crystal, space group, functional, average volume per atom [Å³ per atom]
Na2FrAsS4, I-42m, PBEsol, 28.4